First-principles data

1. Y–O bond cleavage in YF2(H2O)-OY(OH)2(H2O) (a cluster model of Y2O3) by H2O2 in aqueous solution with the reagent's O–O bond left intact, 3 additional explicit water molecules, 1 M etchant, pathway in which the metal first binds the incoming group: r2SCAN-D4/SMD//B3LYP-D4 (remark: this method missed its lab check; in ωB97M-V/SMD it lies below a neighboring minimum, so is no barrier from that side; includes the metal's uptake of water; the metal may hold too few waters; forms with a further bridge, which can be much lower, were left out) ΔG of TS2 vs. separated reactants (H transfer, 25 °C) -93.8 kJ mol⁻¹, Gibbs free energy of TS3 (H transfer) relative to the separated reactants at 25 °C -109.6 kJ mol⁻¹
2. the aqueous cleavage of the Ge-O bond of Ge(OH)3-OH by water, 3 further explicit waters, in pure water, associative path: ωB97M-V/C-PCM//B3LYP-D4 (remark: this method missed its lab check; in ωB97M-V/SMD it lies below a neighboring minimum, so is no barrier from that side) free energy of the second transition state (2 hydrogen transfers) with respect to the isolated reactants at 25 °C 63.5 kJ mol⁻¹, Gibbs free energy change at 25 °C from the separated reactants to the third transition state (2 H transfers) 65.7 kJ mol⁻¹, free energy of the Ge–O bond-breaking transition state TS4 relative to the isolated reactants at 25 °C 30.1 kJ mol⁻¹